HSE06, on the structure from r²SCANh predicts that BaIn<sub>2</sub>O<sub>4</sub> (Pna2<sub>1</sub>, orthorhombic) has an ε<sub>∞</sub> (HSE06) of 3.48.
HSE06, on the structure from r²SCAN predicts that SrTi(BO<sub>3</sub>)<sub>2</sub> (R-3, rhombohedral) has an ε<sub>∞</sub> (HSE06) of 3.47.
HSE06, on the structure from r²SCAN+rVV10 predicts that Ti(SeO<sub>3</sub>)<sub>2</sub> (P2<sub>1</sub>/c, monoclinic) has an ε<sub>∞</sub> (HSE06) of 4.00.
HSE06, on the structure from r²SCAN gives Gd2Po4O11 (C2/c) an ε<sub>∞</sub> (HSE06) of 5.58.